Computed values

Compound; System; Method; Remark; Mean effective coordination number of Gd; Mean bond length of Gd [Å]; Mean Bader charge of Gd [e]; Shortest distance from Gd to Gd [Å]; Shortest distance from Gd to O vacancy [Å]; Mean change in the bond vectors far from the dopants [Å]
freestanding (111)-oriented monoclinic Hf0.5Zr0.5O2 (P21/c) thin film with a thickness of 6 cation layers; Hf and Zr in alternate planes, bare, doped with 2 Gd for Hf and 1 O vacancy per 49 Å² cell, dopants in the middle layers; r2SCAN+rVV10; not checked against measurements; 6.3; 2.290; 2.11; 3.61; 1.93; 0.06
a free-standing (111) film of 6 cation layers cut from cubic (fluorite, Fm-3m) CeO2; 1×2 cell, bare, doped with 2 Gd for Ce and 1 O vacancy per 102 Å² cell, dopants in the middle layers; r2SCAN+rVV10; not checked against measurements; 6.9; 2.328; 2.10; 4.08; 2.50; 0.02